First-principles data

r²SCAN+rVV10 predicts that Sc₂LiTe₄ (#12) has a mass density of 5.14 g/cm3, an energy above the lowest-energy combination of other phases of 56 meV per atom, a cohesive energy of the solid of 4.10 eV/atom and a density of states at the Fermi level of 0.32 per eV per atom.

r²SCAN+rVV10 gives InRbTe₂ (#15) a mass density of 4.65 g/cm3, an energy above the lowest-energy combination of other phases of 28 meV per atom and a cohesive energy of the solid of 2.99 eV/atom.

r²SCAN+rVV10 gives Pa2GeO6 (P21/m) a mass density of 7.90 g/cm3, an energy above the lowest-energy combination of other phases of 77 meV per atom and a cohesive energy of the solid of 7.14 eV/atom.

DFT (r2SCAN) predicts that ScTi4N4 (C2/m) has a mass density of 4.96 g/cm3, an energy above the lowest-energy combination of other phases of 30 meV per atom, a cohesive energy of the solid of 6.49 eV/atom and a density of states at the Fermi level of 0.44 per eV per atom.

r²SCANh predicts that UIn₇Bi₇Ba₁₆RaO₄₈ (#1) has a mass density of 7.64 g/cm3 and an energy above the lowest-energy combination of other phases of 25 meV per atom.

DFT (r2SCAN) predicts that Ga₂Cu₂TeS₃ (#5) has a mass density of 4.95 g/cm3, an energy above the lowest-energy combination of other phases of 42 meV per atom and a cohesive energy of the solid of 3.64 eV/atom.

DFT (r2SCAN) gives Cd₂SiO₄ (#62) a mass density of 5.75 g/cm3, an energy above the lowest-energy combination of other phases of -10 meV per atom and a cohesive energy of the solid of 4.67 eV/atom.

DFT (r2SCAN) gives SnPt₆Te (#107) a mass density of 16.67 g/cm3, an energy above the lowest-energy combination of other phases of 97 meV per atom, a cohesive energy of the solid of 5.15 eV/atom and a density of states at the Fermi level of 0.72 per eV per atom.

r²SCAN+rVV10 gives alamosite (PbSiO₃) a mass density of 6.45 g/cm3, an energy above the lowest-energy combination of other phases of -20 meV per atom and a cohesive energy of the solid of 5.70 eV/atom. Experimentally, it has a density of 6.49 g/cm³ (alamosite, monoclinic).

r²SCAN+rVV10 predicts that ThTl₂Br₆ (#14) has a mass density of 5.81 g/cm3, an energy above the lowest-energy combination of other phases of 19 meV per atom and a cohesive energy of the solid of 3.72 eV/atom.

DFT (r2SCAN) gives InCdLiO₃ (#44) a mass density of 6.63 g/cm3, an energy above the lowest-energy combination of other phases of 28 meV per atom and a cohesive energy of the solid of 3.94 eV/atom.

r²SCAN+rVV10 predicts that CsHgBr3 (Pm-3m) has a mass density of 5.57 g/cm3, an energy above the lowest-energy combination of other phases of 15 meV per atom, a cohesive energy of the solid of 2.36 eV/atom and a density of states at the Fermi level of 0.14 per eV per atom.

r²SCAN+rVV10 gives Cs₂Ge₂SiO₇ (#9) a mass density of 4.44 g/cm3, an energy above the lowest-energy combination of other phases of 27 meV per atom and a cohesive energy of the solid of 5.11 eV/atom.

DFT (r2SCAN) gives Fe₅MnSi₄ (#12) a mass density of 7.14 g/cm3, an energy above the lowest-energy combination of other phases of 32 meV per atom, a cohesive energy of the solid of 4.78 eV/atom and a density of states at the Fermi level of 0.20 per eV per atom.

DFT (PBEsol) predicts that Ca₂LiGe₃ (#69) has a mass density of 3.90 g/cm3 and a density of states at the Fermi level of 0.27 per eV per atom.

r²SCAN+rVV10 predicts that Cs7Rb2Ag3As2I6 (R-3m) has a mass density of 4.79 g/cm3, an energy above the lowest-energy combination of other phases of 22 meV per atom and a cohesive energy of the solid of 2.80 eV/atom.

DFT (r2SCAN) predicts that RuCoP₂ (#31) has a mass density of 7.35 g/cm3, an energy above the lowest-energy combination of other phases of 25 meV per atom, a cohesive energy of the solid of 5.01 eV/atom and a density of states at the Fermi level of 0.24 per eV per atom.

DFT (r2SCAN) predicts that Hg₄Ti₂N (#164) has a mass density of 12.17 g/cm3, a cohesive energy of the solid of 2.89 eV/atom and a density of states at the Fermi level of 0.44 per eV per atom.

DFT (r2SCAN) predicts that SnIrBr5 (P21) has a mass density of 4.86 g/cm3 and a cohesive energy of the solid of 3.04 eV/atom.

DFT (r2SCAN) gives YBi3O6 (Fmm2) a mass density of 8.02 g/cm3 and a cohesive energy of the solid of 4.69 eV/atom.

DFT (r2SCAN) predicts that Co₄₈Si₂₃C (#6) has a mass density of 7.73 g/cm3, an energy above the lowest-energy combination of other phases of 35 meV per atom, a cohesive energy of the solid of 5.02 eV/atom and a density of states at the Fermi level of 0.45 per eV per atom.

DFT (r2SCAN) predicts that Mo₆CaLi₂Se₈ (#1) has a mass density of 5.94 g/cm3 and a cohesive energy of the solid of 4.42 eV/atom.

r²SCAN+rVV10 predicts that CsRbNa2TiO4 (Ima2) has a mass density of 3.86 g/cm3, an energy above the lowest-energy combination of other phases of 19 meV per atom and a cohesive energy of the solid of 4.54 eV/atom.

DFT (r2SCAN) predicts that CeSi2 (I41/amd) (no spin) has a mass density of 5.50 g/cm3, a cohesive energy of the solid of 5.09 eV/atom and a density of states at the Fermi level of 1.465 per eV per atom. In the lab, CeSi2 (body-centred tetragonal, I41/amd) shows a density of 5.31 g/cm³.

DFT (PBEsol) gives NiZrAs (#62) a mass density of 8.31 g/cm3, an energy above the lowest-energy combination of other phases of -28 meV per atom and a density of states at the Fermi level of 0.48 per eV per atom.

r²SCAN+U predicts that PbHfO3 (R-3c) has a mass density of 10.35 g/cm3.

DFT (r2SCAN) predicts that Sc₂Pd₂O₇ (#227) has a mass density of 5.84 g/cm3, an energy above the lowest-energy combination of other phases of -57 meV per atom and a cohesive energy of the solid of 5.34 eV/atom.

DFT (r2SCAN) gives Ti₂₁N₂₃ (#123) a mass density of 5.18 g/cm3, an energy above the lowest-energy combination of other phases of 54 meV per atom, a cohesive energy of the solid of 6.58 eV/atom and a density of states at the Fermi level of 0.43 per eV per atom.

DFT (r2SCAN) gives SnSr₃O (#194) a mass density of 4.78 g/cm3, an energy above the lowest-energy combination of other phases of 14 meV per atom and a cohesive energy of the solid of 3.98 eV/atom. As measured, SnSr3O (perovskite type, Pm-3m) has a density of 4.78 g/cm³.

DFT (r2SCAN) predicts that Hf₃NiS₆ (#141) has a mass density of 6.49 g/cm3, an energy above the lowest-energy combination of other phases of 57 meV per atom, a cohesive energy of the solid of 5.71 eV/atom and a density of states at the Fermi level of 0.18 per eV per atom.

DFT (r2SCAN) predicts that NaCuHfSe3 (Pnma) has a mass density of 6.24 g/cm3, an energy above the lowest-energy combination of other phases of -20 meV per atom and a cohesive energy of the solid of 4.38 eV/atom.

DFT (r2SCAN) predicts that Al3Si33BC36 (Cm) has a mass density of 3.19 g/cm3, an energy above the lowest-energy combination of other phases of 63 meV per atom and a cohesive energy of the solid of 6.33 eV/atom.